Calculated properties

## BiBaO₂Cl (Cmcm, #63), (001) biaxial strain, ε = -2%
PBE+D4 results
hole mass (harmonic mean over directions): 2.250 m_e

## ZnPb₆Te₇ (R3̄m, #166)
r²SCAN results
hole mass (harmonic mean over directions): 0.135 m_e

## ordered CaZr₀.₅Ti₀.₅O₃ (I4/m, #87)
PBE results
remark: doubtful
hole mass (harmonic mean over directions): 0.752 m_e

## GaInO₃ II, external pressure of 6 GPa
PBEsol results
hole mass (harmonic mean over directions): 1.557 m_e

## ZrAl₂O₅ (Cmcm, #63), (001) biaxial strain, ε = +2%
LAK results
hole mass (harmonic mean over directions): 1.148 m_e

## Ti₂LaKO₆ (Fm3̄m, #225)
PBEsol+U results
remark: doubtful
hole mass (harmonic mean over directions): 1.220 m_e

## CsCNS (Pnma), -1% biaxial strain in the (001) plane
r²SCAN results
remark: doubtful
hole mass (harmonic mean over directions): 3.912 m_e

## ordered Sn₀.₅Ge₀.₂₅Si₀.₂₅O₂ (C2, #5), (100) biaxial strain, ε = -0.75%
PBEsol results
remark: doubtful
hole mass (harmonic mean over directions): 6.088 m_e

## ordered ScIn₀.₅Ga₀.₅O₃ (R3, #146)
PBEsol results
remark: doubtful
hole mass (harmonic mean over directions): 1.473 m_e

## SnZnO₃ (R3c, #161)
PBE results
remark: doubtful
hole mass (harmonic mean over directions): 2.403 m_e

## MoSeTe, sheet, +1.5% uniaxial strain in its plane, at right angles to a shortest lattice vector
revPBE results
remark: doubtful
hole mass (harmonic mean over directions): 0.790 m_e

## Sn₃ZrSr₄O₁₂ (Pmmm, #47), external pressure of 2 GPa
mBJ results
remark: doubtful
hole mass (harmonic mean over directions): 1.341 m_e